DFT results

Formula; Space group; Case; Method; Remark; Result
intermediate in the aqueous cleavage of the Si-C bond of Si(OH)F2-CH3 (a cluster model of a low-k organosilicate) by OH⁻; -; "3 further explicit waters, etchant at 1 mol/L, associative path; at this point: adduct"; ωB97M-V/SMD//B3LYP-D4; -; "Si-C Wiberg bond order (bond to the leaving group) 0.76; intrinsic atomic orbital charge on the central Si 1.86 e; intrinsic atomic orbital charge on the leaving C -0.94 e"
amorphous InGaZnO4 (cooled at 270 K/ps); -; "Zn atom (bonded to 4 O; 3.94 Å from the defect) at an O vacancy holding one H (charge -1; as H on metal; the missing O was bonded to 2 In and 2 Zn; nearest metals Zn at 1.9 Å, In at 2.0 Å, In at 2.5 Å, Zn at 2.8 Å and In at 3.5 Å)"; HSE06 on r²SCAN geometries; "such values missed their lab check; a learned potential made the glass; metals trap two of the electrons, and in HSE06 such forms are almost never as stable as charge +1; includes a lasting rearrangement of the glass"; quadrupole coupling C_Q of ⁶⁷Zn 24.1 MHz
titanium solute at the Σ11[1-10](113) symmetrical tilt grain boundary in face-centered cubic copper; -; 0.85 nm² per solute atom; GGA-PBEsol; only its sign in r2SCAN was checked against measurements; Rice-Wang change in the work of separation per solute atom (negative if embrittling) (solute at its most stable site on either fracture surface) -0.03 eV
Mn–Xe pair (neutral atoms, isolated); -; zero of energy at infinitely separated atoms, lowest electronic state obtained; scalar-relativistic ωB97M-V; not checked against measurements; "interaction energy (2.2 Å apart) 2.687 eV; interaction energy (2.4 Å apart) 1.640 eV; interaction energy (2.6 Å apart) 1.039 eV; interaction energy (2.8 Å apart) 0.656 eV; interaction energy (3 Å apart) 0.402 eV; interaction energy (3.25 Å apart) 0.201 eV"
4-layer MoS2 with AbA BcB AbA BcB stacking; -; stacking read from the bottom up, capitals denote anions, perpendicular displacement field D/ε0, positive from bottom to top, ions clamped, steps taken as upper minus lower vacuum with the bare field's potential drop subtracted; DFT-LDA; not checked against measurements; electrostatic potential step at 2 V/nm 4082.7 mV
zinc-blende GaAs; F-43m; N on As's site next to O on As's site, charge +1; r2SCAN meta-GGA; "such values missed their lab check, which had only other elements; one k-point can split like atoms by about 0.3 eV"; "initial-state Ga 2p binding-energy shift from the perfect crystal (one atom 1.8 Å from the defect's centre) 1.19 eV; initial-state Ga 2p binding-energy shift from the perfect crystal (mean over 2 atoms 2.9 Å from the defect's centre) 0.72 eV; initial-state Ga 2p binding-energy shift from the perfect crystal (mean over 2 atoms 3.0 Å from the defect's centre) 0.69 eV; initial-state Ga 2p binding-energy shift from the perfect crystal (one atom 3.9 Å from the defect's centre) 0.69 eV; initial-state Ga 2p binding-energy shift from the perfect crystal (one atom 4.2 Å from the defect's centre) 0.62 eV"
C; Fd-3m; S on C's site at the intrinsic stacking fault on (111), charge 0; r²SCAN (VASP); -; "Bader charge of S (on the site nearest the fault plane) 0.5 e; shortest S-C distance (on the site nearest the fault plane) 1.647 Å; displacement of S off its site (on the site nearest the fault plane) 0.35 Å; Bader charge of S (far from the fault) 0.6 e; shortest S-C distance (far from the fault) 1.720 Å; displacement of S off its site (far from the fault) 0.21 Å"
first intermediate in the aqueous cleavage of the Si-N bond of SiF-NH at a corner of the cage Si4(NH)6, whose other corners bear H (a cluster model of silicon nitride) by F⁻; -; "3 further explicit waters, etchant at 1 mol/L, associative path; at this point: adduct"; ωB97M-V/SMD//B3LYP-D4; -; "Si-N Wiberg bond order (bond to the leaving group) 0.58; intrinsic atomic orbital charge on the central Si 1.81 e; intrinsic atomic orbital charge on the leaving N -1.17 e"
Σ59 (7-13)[11-2] symmetric tilt grain boundary in rock-salt ZrN; -; -; r2SCAN meta-GGA; not checked against measurements; "work of separation to the crystal's plain, relaxed faces 2.24 J/m²; work of cleaving the perfect crystal on the boundary's planes 4.52 J/m²"
tin-alloyed rutile TiO2 containing 1 Sn in place of Ti per 8 formula units; -; pseudomorphic (101) film on RuO2, P1 symmetry, referred to the ideal rutile axes; GGA-PBEsol; "the same calculation in PBEsol on the r2SCAN+rVV10 structure missed its lab check; for one orientation of the dopants"; "optical permittivity along a 7.01; optical permittivity along b 6.79; optical permittivity along c 8.01"
amorphous SiO2 with 4.1×10¹⁴ OH/cm²; -; "bis(acetylacetonato)dicarbonylruthenium adsorbed on a full inhibitor layer of bis(dimethylamino)dimethylsilane (bound by SiMe2(NMe2)2 + H* → SiC4H12N* + C2H7N; 2.1 per nm²), simulation cell cross-section 1.45 nm²"; HSE06-D3(BJ)//r²SCAN+rVV10; "not checked against measurements; one patch of a glass that a learned potential made; the slab has a lower form"; molecular adsorption energy (negative if bound) -0.84 eV
(001)-oriented polar orthorhombic Hf0.5Zr0.5O2 (space group Pca2_1) between short-circuited (0001)-oriented ruthenium electrodes; -; single-domain ordered-alloy slab with 8 cation planes, hexagonal close-packed ruthenium strained to match it, abrupt contacts, P = 0 for cubic fluorite; LDA on r²SCAN+rVV10 geometries; "not checked against measurements; the electrode is strained by up to 5.9%"; out-of-plane electric field in the film (negative if it opposes the polarization) 1.0 MV/cm
Si; Fd-3m; As on Si's site at the coherent twin boundary on (111), charge +1, relative to its site in the bulk; HSE06 on r²SCAN geometries (VASP); not checked against measurements; "site energy (1.2 Å from the fault's middle, in hexagonal stacking) -0.013 eV; site energy (2.0 Å from the fault's middle, in cubic stacking) 0.013 eV"
c-BP; -; Cl_P, q = +2, defect density 1×10²⁰ cm⁻³, without phonon-carrier scattering; PBEsol (partly with r²SCAN force constants) + T-matrix and Boltzmann transport; "the same calculation in r2SCAN missed its lab check on dopants that give free carriers; from a small supercell, whose images affect the defect strongly"; "mean phonon-defect scattering rate from the force-constant change alone (1.5 THz) 0.28 ns⁻¹; mean phonon-defect scattering rate from the force-constant change alone (2 THz) 1.0 ns⁻¹; mean phonon-defect scattering rate from the force-constant change alone (3 THz) 7.7 ns⁻¹; mean phonon-defect scattering rate from the force-constant change alone (4 THz) 90 ns⁻¹; mean phonon-defect scattering rate from the force-constant change alone (6 THz) 62 ns⁻¹; mean phonon-defect scattering rate from the force-constant change alone (8 THz) 80 ns⁻¹"
unmodified HfO2(-111) in the monoclinic phase; -; ordered monolayer of the amine C8H19N (R-NH2 → RNH2*, R = octyl); r²SCAN+rVV10 on rev-vdW-DF2 geometries; "not checked against measurements; a small difference, which magnifies errors"; reaction energy per added molecule (on going from 2.29 to 4.58 per nm², negative if favourable) -1.4 eV
magnesium-doped ZnO, hexagonal BN-like polymorph with planarity enforced, 16.7% cation-site doping; -; ε_xx = ε_yy = +3% referred to the wurtzite phase's (0001) plane, one SQS realization, Zn40Mg8O48; r²SCAN+rVV10; not checked against measurements; energy relative to the wurtzite film 82.6 meV per formula unit
Cu_Ta in a-Ta4N5; -; site-averaged; PBEsol on r²SCAN geometries; "not checked against measurements; a learned potential made the glass; some hops differ from the host atom's; only 1 site gave a value; sites were chosen for an easy hop of the host's atom"; activation energy of the vacancy hop relative to Ta's own (barrier difference less binding) -0.05 eV
gaseous SnCl2(C2H4); -; name: dichloro(ethylene)tin; ωB97M-V without VV10//ωB97X-D3(BJ); not checked against measurements; mean static electronic polarizability 14.6 Å³
gaseous Si(nPr)Cl⁺; -; doublet, cation of: chloro(propyl)silicon; ωB97X-D3(BJ); -; zero-point energy 2.601 eV
OH-terminated m-ZrO2(-111) (4.5 bridging OH nm⁻²); -; "Hf atom (in Cl2HHfO; bonded to O and 2 Cl, and to 3 O of the surface) of the adsorbed product of the step O-HfCl3* + H2O → O-HfCl2(OH)* + HCl (earlier: HfCl4 binds at O-H and loses Cl as HCl), at a coverage of 0.75/nm²"; r²SCAN on r²SCAN+rVV10 geometries; the product may have lower forms; "Bader charge of Hf (ground state) 2.52 e; Bader charge of Hf (with the core hole, counting its charge) 2.61 e; adsorbate's gain of Bader electrons with the core hole (which overstates the charge transfer) 0.51"
F at the Σ11 (113) symmetric tilt boundary about [1-10] in fcc Ir; -; solute coverage 1.17 atoms/nm²; RPBE; the same calculation in r2SCAN missed its lab check; segregation energy from its most stable site in bulk Ir (negative if bound) (most stable site) -1.08 eV
the reaction Cu(vtms)* → Cu* + vtms* on Al-terminated θ-CuAl2(001); -; vtms: vinyltrimethylsilane, SiC5H12; harmonic transition-state theory on r²SCAN+rVV10//rev-vdW-DF2; "the same calculation in rev-vdW-DF2 missed its lab check on barriers; the surface itself rearranges; the saddle has no imaginary mode on a rigid slab"; log10 of the backward rate constant in s⁻¹ (300 °C, per site at unit coverages) 5.8
In-Ga-Zn oxide (amorphous, 1:3:2 metal atomic ratio); -; "In atom (with a share of the trapped electrons; neighbours O at 2.07, 2.20, 2.28 and 2.44 Å; nearest metal Ga at 2.57 Å; 2.84 Å from the defect) at interstitial H (charge -1; as a hydroxyl; nearest metals Ga at 2.4 Å, Ga at 2.5 Å, Zn at 2.6 Å, Zn at 2.7 Å and In at 2.8 Å)"; r2SCAN meta-GGA; "a learned potential made the glass; metals trap two of the electrons, and in HSE06 such forms are almost never as stable as charge +1"; gain of s electrons in the atom's sphere (relative to the same atom without the defect) 0.10
SnHBr⁺ formation from gas-phase SnHBr2 (e⁻ + SnHBr2 → SnHBr⁺ + Br + 2e⁻); -; -; r²SCAN-D4//ωB97X-D3(BJ); not checked against measurements; thermochemical threshold energy at 0 K 10.96 eV
gas-phase reaction Fe(iPr-amd)3 + H2O → Fe(OH)(iPr-amd)2 + HiPr-amd; -; iPr-amd: N,N'-diisopropylacetamidinato; ωB97M-V//PBE0-D3(BJ); "not checked against measurements; a ground state's spin is unsure"; "reaction enthalpy at 298 K 22.5 kJ/mol; Gibbs energy of reaction at 298 K and 1 bar -5 kJ/mol; Gibbs energy of reaction at 500 K and 1 bar -23 kJ/mol; Gibbs energy of reaction at 700 K and 1 bar -41 kJ/mol"
VSi2; P6222, hexagonal; V randomly substituted for Si, 5.8 defects per 100 lattice sites, i.e. 9% of the Si sublattice, static lattice, directionally averaged; PBEsol + Kubo-Greenwood; "not checked against measurements; the host has few or slow carriers, so it may be off severalfold"; "residual resistivity 168 μΩ cm; residual resistivity per defect concentration 29 μΩ cm per % of sites"
gas-phase reaction TiEt(NMe2)3 → TiH(NMe2)3 + C2H4; -; -; r²SCAN-D4//PBE0-D3(BJ); not checked against measurements; reaction enthalpy at 298 K 125.7 kJ/mol
an O vacancy in amorphous Ga2O3; -; 180-atom sample no. 6; HSE06 + transition-state theory with r²SCAN prefactors; "a learned potential made the glass; not checked against measurements; corrected for the glass's own relaxation"; "log10 of the defect's diffusivity in cm²/s (charge +2, at 100 °C) -24.3; log10 of the defect's diffusivity in cm²/s (charge +2, at 200 °C) -19.5; log10 of the defect's diffusivity in cm²/s (charge +2, at 300 °C) -16.4; log10 of the defect's diffusivity in cm²/s (charge +2, at 400 °C) -14.2"
bare Mo(110); -; "surface Mo atom (bonded to 10 Mo, and to C and O of the adsorbate; 0.1 Å above the adsorbate-free surface's top heavy atom) beside intact adsorbed tBuCOOH, coverage 0.89 per nm²"; r²SCAN on r²SCAN+rVV10 geometries; -; "Bader charge of Mo (ground state) 0.29 e; Bader charge of Mo (with the core hole, counting its charge) -0.16 e"
surface reaction Al(N(CH3)2)3(ads) + TaI5(ads) → Al(N(CH3)2)3I(ads) + TaI4(ads) on Al-terminated Al3Ta(110); -; -; RPBE//rev-vdW-DF2; -; activation barrier from the separately adsorbed reactants 1.26 eV
the reaction RuO(chd)* → Ru(chd)* + O* on Ru(10-15); -; chd: 1,3-cyclohexadiene; rev-vdW-DF2; -; "Ru-O distance in the transition state (breaking bond) 2.38 Å; magnitude of the transition state's imaginary frequency (rigid slab) 173 cm-1; net Bader charge on the adsorbate in the transition state -0.94 e; zero-point correction to the forward barrier 0.01 eV"
reaction Ni(PF3)4(g) + 2 SiH3N(CH3)2(g) → NiSi2(s) + 4 PF3(g) + 2 CH3NCH2(g) + 4 H2(g); -; -; ωB97M-V with measured sublimation enthalpies and rev-vdW-DF2's formation energy of the solid; this method missed its lab check; reaction enthalpy at 298 K 2.51 eV